First-principles data

Compound & Space group & System & Method & Local magnetic moment on the Mn atom in charge state +1, within its PAW sphere [μ_B] & Local magnetic moment on the Mn atom in charge state 0, within its PAW sphere [μ_B] & Local magnetic moment on the Mn atom in charge state -1, within its PAW sphere [μ_B] & Local magnetic moment on the Mn atom in charge state -2, within its PAW sphere [μ_B] \\
\hline
rhombohedral BaTiO3 & R3m & Mn on Ti's site & r²SCAN & 2.12 & 2.78 & 3.65 & 4.41 \\